Calculated properties

With hybrid DFT (HSE06), we obtain for Rb3YI6 in R-3 a lowest optical phonon frequency at Γ (imaginary shown as negative) of 27.61 cm^-1. With hybrid DFT (HSE06), we obtain for orthorhombic TaRu5 in Cmmm (keeping the TaNi5 lattice) a lowest optical phonon frequency at Γ (imaginary shown as negative) of 174.9 cm^-1. Calculations on MgLa2Zn in Fm-3m with WC yield a lowest optical phonon frequency at Γ (imaginary shown as negative) of 81.10 cm^-1. Calculations on ZrHf2S2Se4 in C2 with rVV10 yield a lowest optical phonon frequency at Γ (imaginary shown as negative) of 51.57 cm^-1. Calculations on monoclinic Cs2LiAg3F6 in C2 with DFT (PBEsol) yield a lowest optical phonon frequency at Γ (imaginary shown as negative) of 14.09 cm^-1. With N12, we obtain for cubic NbCd3 in Pm-3m a lowest optical phonon frequency at Γ (imaginary shown as negative) of 102.5 cm^-1. Calculations on PtZnSi4N4 in P42/mcm with r²SCAN+D3(BJ) yield a lowest optical phonon frequency at Γ (imaginary shown as negative) of -42.94 cm^-1, an average ε∞ of 4.491 and a n∞ (orientational average) of 2.119. Calculations on orthorhombic Sb2Se3 in Pnma with SevenNet-0+D3(BJ) (machine-learned potential) yield a lowest optical phonon frequency at Γ (imaginary shown as negative) of 18.79 cm^-1. Calculations on monoclinic Ba4Pt in P2/m with PET-OMat-S (machine-learned potential) yield a lowest optical phonon frequency at Γ (imaginary shown as negative) of 35.39 cm^-1. With PET-OMAD-S (machine-learned potential), we obtain for rhombohedral Sn8Si7C in R3m a lowest optical phonon frequency at Γ (imaginary shown as negative) of 20.33 cm^-1. Calculations on cubic Ca6ZrSe8 in Fm-3m (-2.4% biaxial strain parallel to (111)) with DFT (r2SCAN) yield a lowest optical phonon frequency at Γ (imaginary shown as negative) of 75.21 cm^-1, an average ε∞ of 5.473 and a n∞ (orientational average) of 2.339. Calculations on CS2 in Cmce (at 6 GPa) with PET-OMAD-S+D3(BJ) (machine-learned potential) yield a lowest optical phonon frequency at Γ (imaginary shown as negative) of 75.04 cm^-1. With r²SCAN+D3(BJ), we obtain for monoclinic SiAs in C2/m (at 1.5 GPa) a lowest optical phonon frequency at Γ (imaginary shown as negative) of 71.23 cm^-1. Calculations on Ba4Hf3O10 in I4/mmm (at 2 GPa) with r²SCAN+D3(BJ) yield a lowest optical phonon frequency at Γ (imaginary shown as negative) of 52.29 cm^-1, an average ε∞ of 4.225, a n∞ (orientational average) of 2.055 and a linear birefringence (e-ray index minus o-ray index) of 0.011. With hybrid DFT (HSE06), we obtain for rhombohedral Zr2IrCo3 in R-3m a lowest optical phonon frequency at Γ (imaginary shown as negative) of 40.03 cm^-1. Calculations on rhombohedral Sc6YBiO12 in R-3 with DFT (r2SCAN) yield a lowest optical phonon frequency at Γ (imaginary shown as negative) of 33.59 cm^-1. Calculations on orthorhombic Nb5W in Cmmm with hybrid DFT (HSE06) yield a lowest optical phonon frequency at Γ (imaginary shown as negative) of 113.6 cm^-1. Calculations on LaCuSi3 in I4mm with PET-MAD-S 1.6 (machine-learned potential) yield a lowest optical phonon frequency at Γ (imaginary shown as negative) of 104.8 cm^-1. Calculations on monoclinic C3IN in P2_1/m with HSE06+D3 yield a lowest optical phonon frequency at Γ (imaginary shown as negative) of 23.15 cm^-1. With DFT (PBEsol), we obtain for orthorhombic VGa in Cmcm a lowest optical phonon frequency at Γ (imaginary shown as negative) of 38.13 cm^-1. With DFT (PBEsol), we obtain for tetragonal Au3Cd2 in I4/mmm (remark: doubtful: it relaxed to a cell whose proportions differ from the given one's by over 8%) a lowest optical phonon frequency at Γ (imaginary shown as negative) of 50.62 cm^-1. With CHGNet 0.3.0 (machine-learned potential), we obtain for FeB-type TiSi a lowest optical phonon frequency at Γ (imaginary shown as negative) of 114.4 cm^-1. Calculations on 1T-PdSe2 in P-3m1 with HSE06+D3(BJ) yield a lowest optical phonon frequency at Γ (imaginary shown as negative) of 129.0 cm^-1. Calculations on orthorhombic PdAuNiIn in Pmmm with PET-OMat-S (machine-learned potential) yield a lowest optical phonon frequency at Γ (imaginary shown as negative) of 80.54 cm^-1. With DFT (PBEsol), we obtain for tetragonal ScTiCu4In2 in P4/mmm a lowest optical phonon frequency at Γ (imaginary shown as negative) of 49.06 cm^-1, a ρab (phonon-limited, 300 K) of 15.39 μΩ cm, a phonon-limited electrical resistivity ρc at 300 K of 15.04 μΩ cm, a λ of 0.192 and an electron MFP at 300 K of 11.95 nm. Calculations on cubic Ba2MgSeO6 in Fm-3m with MACE-MPA-0+D3(BJ) (machine-learned potential) yield a lowest optical phonon frequency at Γ (imaginary shown as negative) of 132.2 cm^-1. Calculations on CsK4H5 in C2/m (-1.5% biaxial strain in the (001) plane) with DFT (PBEsol) yield a lowest optical phonon frequency at Γ (imaginary shown as negative) of 47.04 cm^-1, an average ε∞ of 2.998 and a n∞ (orientational average) of 1.731. Calculations on ZnO (ε_[1-100] = +1%, uniaxial) with rigid-ion Morse (force field) yield a lowest optical phonon frequency at Γ (imaginary shown as negative) of 111.3 cm^-1. With MACE-MPA-0+D3(BJ) (machine-learned potential), we obtain for tetragonal Ca5OSe4 in I-4m2 (keeping the Cd5OSe4 lattice) a lowest optical phonon frequency at Γ (imaginary shown as negative) of -46.74 cm^-1. Calculations on CuZnGe in F-43m with hybrid DFT (HSE06) yield a lowest optical phonon frequency at Γ (imaginary shown as negative) of 140.0 cm^-1. With DFT (r2SCAN), we obtain for hexagonal Cd2MnS3 in P6_3mc (remark: not the ground state) a lowest optical phonon frequency at Γ (imaginary shown as negative) of 26.54 cm^-1. Calculations on cubic TiRh2In in Fm-3m with DFT (PBEsol) yield a lowest optical phonon frequency at Γ (imaginary shown as negative) of 141.9 cm^-1.